Simulation summary

When TaF₅ on the bare (101) surface of anatase TiO₂ (not dissociated, surface concentration 0.86E14 cm-2) is calculated with ωB97M-V//r2SCAN+rVV10 (remark: not checked against measurements; counts from the monomer, though the vapour can be largely dimers), the energy of adsorption, negative when adsorption is favorable is -2.30 eV.
When the reaction [C5H7O2]* + HfCp(NMe2)3 → NMe2* + [C5H7O2]Hf(C5H5)(NMe2)2* (HfCp(NMe2)3 = (cyclopentadienyl)tris(dimethylamido)hafnium) at a full inhibitor layer of acetylacetone (enol) (bound by Hacac + OH* → C5H7O2* + H2O; 3.3 per nm²) on amorphous HfO₂ surface with an OH density of 6.7 nm⁻² (lateral cell area 1.19 nm², under 10 Pa of gas) is calculated with transition-state theory on optB88-vdW//r2SCAN+rVV10 (remark: not checked against measurements; a higher saddle may lie on the way; from a constrained structure, not a true saddle; one patch of a glass that a learned potential made; with estimated vibrations), the Arrhenius activation energy at 250 °C, relative to the adsorbed state is 2.19 eV, the decadic logarithm of the rate coefficient in s⁻¹ for reaction out of the adsorbed state at 250 °C is -13.0, the log10(k_rev/s⁻¹) at 250 °C is 2.4 and the log10 of the forward turnover frequency in s⁻¹ at 250 °C, neglecting the reverse reaction is -19.6.
When Ti(C₂H₅)I₃* dissociation to Ti(C₂H₄)I₃* + H* on the (110) face of the γ phase of TiAl, Al-terminated is calculated with harmonic transition-state theory on optB88-vdW//rev-vdW-DF2 (remark: the same calculation in rev-vdW-DF2 missed its lab check on barriers; further bonds break past the saddle), the log₁₀ of the forward rate constant kf (s⁻¹) at 200 °C is 4.2, the log₁₀ of the forward rate constant kf (s⁻¹) at 300 °C is 5.7, the log₁₀ of the forward rate constant kf (s⁻¹) at 400 °C is 6.8 and the log10 kb (s⁻¹ per site, unit coverages) at 300 °C is 5.5.
We ran rev-vdW-DF2 on the dissociation step *CH₃CH → *CH₃ + *CH on the (111) facet of Rh (remark: this method missed its lab check) and found that its transition-state energy relative to the adsorbed reactant is 0.90 eV.
When the gas-phase dissociation SiCl3(NHtBu) → SiCl3 + NHtBu is calculated with PBE0-D3(BJ)//ωB97X-D3(BJ) (remark: not checked against measurements), the 0 K bond dissociation energy is 4.28 eV.
When orthorhombic ZrO₂ (space group Pbca, antipolar) (+2% biaxial strain relative to the polar phase's (001) plane, lowest-energy orientation for this phase) is calculated with GGA-PBEsol (remark: not checked against measurements), the shortest axis of the pseudocubic unit cell is 4.939 Å, the intermediate pseudocubic lattice parameter is 5.152 Å and the long-axis lattice parameter of the pseudocubic cell is 5.362 Å.
When the etch step (*Ge)2(*GeCl)GeCl + H2O(g) → (*Ge)2(*GeCl)Ge(OH) + HCl(g) (H2O replacing Cl) on chlorine-passivated Ge(100)-2×1 surface with one chlorine atom on each dimer atom (1.28 nm² supercell) is calculated with transition-state theory on HSE06-D3(BJ)//r2SCAN+rVV10 with a CCSD(T) cluster correction (remark: r2SCAN+rVV10 missed its lab check on barriers; the products lie above the transition state), the log base 10 of the number of barrier crossings per second per open site from the gas at 25 °C and 1 Torr is -7.1, the log base 10 of the number of barrier crossings per second per open site from the gas at 250 °C and 1 Torr is -3.3, the log base 10 of the number of barrier crossings per second per open site from the gas at 600 °C and 1 Torr is -1.2, the log10 of the elementary-step rate constant in s⁻¹ from the adsorbed state at T = 25 °C is -4.1, the log10 of the elementary-step rate constant in s⁻¹ from the adsorbed state at T = 250 °C is 2.8 and the log10 of the elementary-step rate constant in s⁻¹ from the adsorbed state at T = 600 °C is 6.4.
When an In atom (bonded to 5 O; 3.77 Å from the defect) at an O vacancy (charge 0; the missing O was bonded to 1 In, 1 Ga and 1 Zn; nearest metals Ga at 1.8 Å, In at 2.1 Å, Zn at 2.4 Å, Ga at 2.8 Å and Ga at 3.2 Å) in amorphous InGaZnO4 is calculated with r²SCAN (remark: not checked against measurements; a learned potential made the glass; it may ionize in a larger cell; with the core hole its sign may differ), the initial-state contribution to the In 1s binding energy shift from the average over In atoms in the defect-free film is 0.07 eV and the initial-state indium 1s core-electron binding energy minus that of the same atom without the defect is -0.04 eV.
We ran a collision-limit estimate on r2SCAN-D4//PBE0-D3(BJ) on the gas-phase reaction Sn(NMe2)3 → Sn(NMe2)2 + NMe2 (remark: not checked against measurements) and found that its upper bound on log10(k∞/s⁻¹) at 200 °C is 9.7, its upper bound on log10(k∞/s⁻¹) at 300 °C is 11.3 and its upper bound on log10(k∞/s⁻¹) at 400 °C is 12.5.
We ran ωB97M-V//ωB97X-D3(BJ) on the gas-phase dissociation MgFCl⁺ → MgCl⁺ + F (remark: not checked against measurements) and found that its energy of dissociation at 0 K is 2.11 eV.
We ran transition-state theory on HSE06-D3(BJ)//r2SCAN+rVV10 on the reaction N-H* + MoCl5 → N-MoCl4* + HCl at a full inhibitor layer of pinacolborane (bound by HBpin + H* → BC6H12O2* + H2; 1.7 per nm²) on amorphous Si3N4 with 4.3 NH2 and 4.3 NH per nm² (1.16 nm² cell, gas at 10 Pa) (remark: not checked against measurements; its edge-sharing tetrahedra may be unusually reactive; its electronic state is in doubt; one patch of a glass that a learned potential made; the slab has a lower form; with estimated vibrations) and found that its Arrhenius activation energy at 400 °C, relative to the adsorbed state is 0.79 eV and its decadic logarithm of the rate coefficient in s⁻¹ for reaction out of the adsorbed state at 400 °C is 5.7.
We ran HSE06 on r2SCAN geometries on GaN:Be (P63mc, [Be] = 2.7×10²¹ cm⁻³, 6.25% of Ga sites) (regularly spaced neutral dopants, constrained to the pristine r2SCAN cell, no SO coupling) (remark: not checked against measurements) and found that its EV(doped) − EV(undoped) with the host cores aligned is 0.273 eV, its spectral weight retained by the valence band edge is 91 %, its beryllium character of the valence band edge is 0.9 %, its CBM energy of the doped crystal relative to the pristine CBM, after alignment at the host cores is 0.169 eV, its CBM spectral weight is 99 % and its projection of the CBM state onto Be is 0.9 %.